[DFT-LDA] Ta3CN2 in Cm, O substituting for N (site 1 of 2), 1 in 12 (remark: doubtful: it includes the strain energy of another functional's geometry): energy of substitution = -1.26 eV
[DFT-LDA] InGa5N6 in No. 156, v_{N}^{0} defect (site 5 of 6), periodic cell with 36 atoms (remark: doubtful): cell spin magnetic moment = 0.215 Bohr magnetons, maximum local spin moment = 0.035 Bohr magnetons
[GFN1-xTB (tight binding)] Ga6AlInN8 in No. 8: atomic volume = 13.3 Å³/atom
[MACE-MPA-0 (machine-learned potential)] RuIr in No. 166, Co_{Ir} defect, substitution level 1/16: energy of substitution = 0.34 eV